Calculated properties

We ran r2SCAN on r2SCAN+rVV10 geometries on a freestanding (110)-oriented tetragonal HfO$_2$ (P42/nmc) thin film with a thickness of 6 cation layers (planes indexed using lattice constants 3.6, 3.6, 5.2 Å, after adsorption of 2 H$_2$O on each face of the 26 Å² cell) (remark: not checked against measurements) and found that its E$_{rel}$ of the parent crystal (reference: bulk monoclinic P21/c) is 147.5 meV per cation.
When a freestanding (100)-oriented tetragonal ZrO$_2$ (P42/nmc) thin film with a thickness of 8 cation layers (planes indexed using lattice constants 3.6, 3.6, 5.2 Å, after adsorption of 1 NH$_3$ on each face of the 37 Å² cell) is calculated with one-shot HSE06 on r2SCAN+rVV10 orbitals and geometries (remark: not checked against measurements), the E$_{rel}$ of the parent crystal (reference: bulk monoclinic P21/c) is 96.6 meV per cation.
We ran LDA on r2SCAN+rVV10 geometries on a free-standing (101) film of 5 cation layers cut from tetragonal (P42/nmc) Hf0.5Zr0.5O2 (indexed on a 3.6 × 3.6 × 5.2 Å cell, Hf and Zr in alternate planes, with 3 NH3 taken up on each face per 45 Å² cell) (remark: not checked against measurements) and found that its E$_{rel}$ of the parent crystal (reference: bulk monoclinic P21/c) is 84.7 meV per cation.